DFT results

Calculations on the (010) monoclinic Hf<sub>2</sub>YCa<sub>3</sub>As<sub>6</sub> surface (C2/m) (thickness t = 11.9 Å) with HSEsol yield an electron work function of 4.75 eV.
With DFT-HSE06, we obtain for the (101) tetragonal Bi<sub>2</sub>Mn<sub>2</sub>Ba surface (I4/mmm) (thickness t = 12.9 Å) (remark: not the ground state; doubtful) an electron work function of 4.10 eV.
Calculations on aluminium nitride with TPSS yield an optical absorption threshold at 10 per micron of 5.522 eV, an optical reflectance for 589 nm light of 13.89 %, a n at 589 nm of 2.188, an imaginary part of the refractive index at 589 nm of 0.000, a n at 193 nm of 3.183 and an imaginary part of the refractive index at 193 nm of 0.785. Experimentally, AlN (P63mc) has a refractive index of 2.15 (infrared).
Calculations on I substituting for Te in Pb4SSe2Te (P2/m) (1 in 4) with DFT-PBEsol yield a ΔE<sub>sub</sub> of -0.02 eV.
With r2SCAN+D3(BJ), we obtain for the (010) surface of Sr2LuNbO6 (P21/c) (8.7 Å film) a surface energy of 1.47 J/m².
With HSE12, we obtain for the (101) rutile tin(IV) oxide surface (thickness t = 8.0 Å) (remark: doubtful: it includes the strain energy of another functional's geometry) a surface energy of 1.72 J/m².
With DFT-r2SCAN, we obtain for a neutral calcium antisite on the gallium site (Ca<sub>Ga</sub>) in orthorhombic Ga<sub>2</sub>InCa<sub>5</sub> (Fmmm) (calculated in a cell of 32 atoms) (remark: doubtful: the result may have an error that comes from the set-up or the analysis) an avg. 1NN radial relaxation around the defect (+ outward, − inward) of -0.106 Å.
Calculations on HfZrSSe3 (Cm) with PET-MAD-S 1.6+D3(BJ) (machine-learned potential) yield a shear modulus (VRH average) of 22.76 GPa, a VRH Young's modulus of 56.08 GPa and a ν<sub>VRH</sub> of 0.232.
Calculations on monoclinic MoNb<sub>2</sub>Se<sub>6</sub> (C2/m) with rVV10 yield a lowest optical-branch frequency at the BZ center (negative for an imaginary mode) of 59.00 cm⁻¹.
Calculations on a substitutional arsenic impurity at the nitrogen site (As<sub>N</sub>) (5-fold site) in low-pressure magnesium boronitride (1/24 substitution) with DFT-r2SCAN yield a unit-cell parameter a of 3.581 Å, a cell parameter along the c axis of 16.22 Å, an average bond length at the dopant site (5 nearest neighbors) of 2.374 Å and a ΔV/V (per-atom volumes) of 3.989 %.
With r2SCAN+SOC, we obtain for tetragonal ZnZr<sub>4</sub>Hf (P4/mmm) (remark: doubtful: it includes the strain energy of another functional's geometry) a formation energy per atom of -0.07 eV atom⁻¹.
Calculations on a neutral vacant platinum site (Va<sub>Pt</sub>) (6-fold site) in rhombohedral BiPt<sub>2</sub>Se<sub>3</sub> (R-3m) (48-atom supercell, referenced to the pure elements) with HSE06+D3(BJ) (remark: doubtful: it includes the strain energy of another functional's geometry) yield an E<sub>form</sub> of 1.28 eV.
With DFT-PBEsol, we obtain for the (11-20) trigonal Pt<sub>2</sub>YBaP<sub>2</sub> surface (P-3m1) (thickness t = 10.3 Å) an electron work function of 3.63 eV.
Calculations on orthorhombic PdBaS<sub>2</sub> (Cmcm) with DFT-PBEsol yield a shear modulus (VRH average) of 17.73 GPa, a VRH Young's modulus of 47.22 GPa, a ν<sub>VRH</sub> of 0.332, a v<sub>L</sub> (polycrystal) of 3.689 km s⁻¹, a v<sub>t</sub> (polycrystal) of 1.851 km s⁻¹ and a θ<sub>D</sub> from the mean sound velocity of 212.2 K.
With PET-OMat-S (machine-learned potential), we obtain for a neutral indium antisite on the tin site (In<sub>Sn</sub>) in cubic SnInSr<sub>2</sub> (Fm-3m) (32-atom supercell, referenced to the pure elements) an E<sub>form</sub> of 0.31 eV.
With DFT-HSE06, we obtain for Hf6N5 (C2/m) a density of states within about 0.4 eV of the Fermi energy of 0.297 states/eV per atom.